First-principles data

Calculations on Ra₂CeAmO₆ (radium cerium americium oxide) (Fm3̄m) with r²SCAN yield a volume of 17.7 Å³ per atom. With r²SCAN, we obtain for CaRhPdIn (F-43m) an electrons per atom (filled shells, Rh 4d) of 8.7, a band centre from the Fermi level (filled shells, Rh 4d) of -2.01 eV, an electrons per atom (filled shells, Pd 4d) of 9.5, a band centre from the Fermi level (filled shells, Pd 4d) of -3.22 eV, an electrons per atom (filled shells, In 5s) of 1.3 and a band centre from the Fermi level (filled shells, In 5s) of -6.08 eV. With HSE06, we obtain for CaTiF₅ (calcium titanium fluoride) (P2₁/c) a computed least direct gap of 3.31 eV. Calculations on the Ba-Au-Zn-In compound Ba₂Au₃Zn₄In (P4̄m2) with r²SCAN yield a states at the Fermi level of 0.51 per eV per atom. With r²SCAN, we obtain for Li₂HfN₂ (lithium hafnium nitride) (P3̄m1) a hole mass (in the ab plane) of 0.42 m_e and a hole mass (along c) of 3.2 m_e. Calculations on KCuC2 (P42/mmc) with r²SCAN yield a bulk modulus of 33 GPa. With r2SCAN+rVV10, we obtain for CsBiZnSe₃ (cesium bismuth zinc selenide) (P2₁/m) a mean Bader charge (Cs) of 0.80 e, a mean Bader charge (Bi) of 1.18 e, a mean Bader charge (Zn) of 0.78 e and a mean Bader charge (Se) of -0.92 e. With r2SCAN+rVV10, we obtain for C₁₂H₁₉NO₂ (Cc) a computed least direct gap of 5.27 eV.